Computed values

Task: estimate the r2SCAN+rVV10 result for the etch step (*Si)Si(OH)3 + H2O(g) + H2O(g) → *SiH + H2O(g) + Si(OH)4(g) (H2O breaking the last Si-Si back bond, with a second H2O as the proton's relay; once the site has reacted with 2 H2O) on H-covered Si(110) with one adatom bound to each topmost Si (supercell cross-section 1.25 nm²).
Answer: ΔZPE for co-adsorption of both molecules prior to reaction 0.20 eV